Computed values

AM05 run on In₄SeS₃ (space group Pm-3m, no. 221) (remark: doubtful: it includes the strain energy of another functional's geometry) finished: energy of mixing from InSe and InS in the Fm-3m structure = 7.525 meV/atom